When AgCu3 (space group C2/m) is calculated with r²SCAN, the mean imaginary dielectric constant ε₂ due to interband transitions at wavelengths of 800 to 2500 nm is 9.8.

We ran r²SCAN on Zr9Mo4P (space group P63/mmc) and found that its mean imaginary dielectric constant ε₂ due to interband transitions at wavelengths of 800 to 2500 nm is 51.

We ran r²SCAN on Zr2YCa3As6 (space group C2/m) and found that its mean imaginary dielectric constant ε₂ due to interband transitions at wavelengths of 800 to 2500 nm is 12.

When In5CoSm (space group P4/mmm) is calculated with r²SCAN, the mean imaginary dielectric constant ε₂ due to interband transitions at wavelengths of 800 to 2500 nm is 30.

When Al3Cu2NiHf2Y (space group Amm2) is calculated with r²SCAN, the mean imaginary dielectric constant ε₂ due to interband transitions at wavelengths of 800 to 2500 nm is 34.

When IrGe2 (space group Pnnm) is calculated with r²SCAN, the mean imaginary dielectric constant ε₂ due to interband transitions at wavelengths of 800 to 2500 nm is 16.

When ordered Hf0.5Zr0.5Rh3 (space group P4/mmm) is calculated with r²SCAN, the mean imaginary dielectric constant ε₂ due to interband transitions at wavelengths of 800 to 2500 nm is 43.

We ran r²SCAN on Al2PtCaSi (space group I4mm) and found that its mean imaginary dielectric constant ε₂ due to interband transitions at wavelengths of 800 to 2500 nm is 12.

When PtIrFe2 (space group I4/mmm) is calculated with r²SCAN, the mean imaginary dielectric constant ε₂ due to interband transitions at wavelengths of 800 to 2500 nm is 32.

When RhY2Sb (space group P21/m) is calculated with r²SCAN, the mean imaginary dielectric constant ε₂ due to interband transitions at wavelengths of 800 to 2500 nm is 25.

We ran r²SCAN on MnScSi (space group P4/nmm) and found that its mean imaginary dielectric constant ε₂ due to interband transitions at wavelengths of 800 to 2500 nm is 27.

When Bi2Ti4P (space group I4/mcm) is calculated with r²SCAN, the mean imaginary dielectric constant ε₂ due to interband transitions at wavelengths of 800 to 2500 nm is 29.